crystal & space group & system & functional & bulk modulus B [GPa] \\
\hline
Ta2TiMo5 & I4/mmm & - & PET-MAD-S 1.6 (machine-learned potential) & 176 \\
Al$_5$As$_7$GaIn & R3m & on the lattice of InGaAl5P7 & r²SCAN & 112 \\
Ir$_3$Y$_2$Zr & P4/mmm & - & r²SCAN & 154 \\
Ba2CoNaN & P4/mmm & - & PET-OMat-S (machine-learned potential) & 43 \\
CoTa & Cmcm & - & r²SCAN & 248 \\
Ru7Co & Fm-3m & - & r²SCAN & 325 \\
Ga$_2$In$_2$Se$_3$Te$_3$ & P2/m & - & rVV10 & 38 \\
Ru2Ni9As & P4/mmm & - & PET-OMat-S (machine-learned potential) & 190 \\
hexagonal Mn$_2$C (manganese carbide) & P6$_3$/mmc & - & PET-OMat-S (machine-learned potential) & 269 \\
AsB$_2$Bi & R3m & on the lattice of B2AsSb & GGA-PBEsol & 139 \\
InO$_8$ScTa$_2$ & P2 & - & SevenNet-l3i5 (machine-learned potential) & 167 \\
Al$_4$Ca$_2$Ga$_3$Li & P-4m2 & - & HSE & 56 \\
HfTaNb2S8 & C2/m & - & rVV10 & 46 \\
BeCd$_4$MgS$_6$ & Cm & - & PET-MAD-S 1.6 (machine-learned potential) & 65 \\
CrIr$_5$Sc$_6$ & Immm & - & PET-OMat-S (machine-learned potential) & 140 \\
C$_3$Hf$_3$Mo$_2$N$_2$ & I4/mmm & - & GGA-PBEsol & 287 \\
B$_2$GaInN$_4$ & I-42m & - & HSE & 250 \\
AlCdCu$_4$ & C2/m & - & GGA-PBEsol & 134 \\
Ir$_7$Ni$_3$ & C2/m & - & SevenNet-0 (machine-learned potential) & 305 \\
intermetallic Pb$_3$CdBi & P2$_1$/m & on the lattice of In3CdBi & GGA-PBEsol & 76 \\
Rb$_2$SSb$_2$Sc$_2$ & I4/mmm & - & PET-MAD-S 1.6 (machine-learned potential) & 29 \\
C$_{10}$F$_{22}$ & P-1 & - & r2SCAN+D3(BJ) & 11 \\
AgCu$_3$Hf$_2$S$_4$Se$_2$ & P1 & - & PET-OMat-S (machine-learned potential) & 60 \\
GaInLa$_4$N$_2$ & P-6m2 & on the lattice of Sc4InGaN2 & MACE-MPA-0 (machine-learned potential) & 265 \\
Hg$_2$STe$_3$Zn$_2$ & P3m1 & - & MACE-MPA-0+D3(BJ) (machine-learned potential) & 47 \\
Hf$_3$In$_2$Ir$_2$MgNi & Amm2 & - & GGA-PBEsol & 150 \\
Sn$_3$Y & Cmcm & at 2 GPa & r²SCAN & 70 \\
Cr$_3$Ir & Pm-3m & - & r²SCAN & 303 \\
Au$_3$GaMn & P2$_1$/m & - & SevenNet-0 (machine-learned potential) & 106 \\
Ge$_2$NbO$_{14}$Sc$_3$Sr$_3$ & P321 & - & MACE-MPA-0 (machine-learned potential) & 91 \\
Co$_9$Ta$_2$W & R3m & - & MACE-MPA-0 (machine-learned potential) & 243 \\
USi3 & Pm-3m & - & MACE-MPA-0 (machine-learned potential) & 136 \\